DFT results

non-crystalline Si3N4 with 4.3 surface NH2 and 4.3 surface NH per square nanometer, reaction N-H* + MoCp2H2 → N-MoH(C5H5)2* + H2 (MoCp2H2 = bis(cyclopentadienyl)dihydridomolybdenum) at a full inhibitor layer of acetic acid (bound by AcOH + NH2* → C2H3O2* + NH3; 4.3 per nm²), less one molecule per cell,, surface cell area 1.16 nm², p = 10 Pa by transition-state theory on rev-vdW-DF2//r2SCAN+rVV10 (remark: not checked against measurements; a structure isn't fully relaxed; from a constrained structure, not a true saddle; its edge-sharing tetrahedra may be unusually reactive; one patch of a glass that a learned potential made; the slab has a lower form; with estimated vibrations) => log10 of the site-normalized net reaction rate in s⁻¹ at 150 °C, with competing channels neglected -31.9, log10 of the site-normalized net reaction rate in s⁻¹ at 250 °C, with competing channels neglected -26.1, log10 of the site-normalized net reaction rate in s⁻¹ at 350 °C, with competing channels neglected -22.2
2×1-reconstructed Ge(100) with both atoms of each dimer terminated by one H apiece, reaction MoO2Cl2 → MoO2Cl* + Cl*, surface cell area 1.28 nm², p = 10 Pa by transition-state theory on r2SCAN+rVV10 (remark: this method missed its lab check on sticking probabilities; a lower path may exist; the product can fall back, so it assumes a further step that takes 1 s; with estimated vibrations) => log10 of the site-normalized net reaction rate in s⁻¹ at 150 °C, with competing channels neglected -16.3, log10 of the site-normalized net reaction rate in s⁻¹ at 250 °C, with competing channels neglected -14.7, log10 of the site-normalized net reaction rate in s⁻¹ at 350 °C, with competing channels neglected -14.5, log10 of the site-normalized net reaction rate in s⁻¹ at 450 °C, with competing channels neglected -14.3